## Ba2InSbS5 [Cmc21]
r²SCAN+rVV10 results
mean electron mass: 0.46 m_e